Computed values

Compound, System, Theory, Remark, Initial-state O 1s binding-energy shift (relative to its element's mean in the defect-free film) [eV], Initial-state O 1s binding-energy shift (relative to the same atom without the defect) [eV]
low-density amorphous InGaZnO4 (5.24 g/cm³), "O atom (bonded to 2 In, 1 Ga and 1 Zn; 3.39 Å from the defect) at interstitial H (charge +1; as a hydroxyl; nearest metals Zn at 2.4 Å, In at 2.6 Å, In at 2.9 Å, In at 3.1 Å and Ga at 3.2 Å)", r2SCAN, "not checked against measurements; a learned potential made the glass; without the cell's charged background, about 0.2 eV higher per unit of positive charge; with the core hole its sign may differ", 0.88, 0.36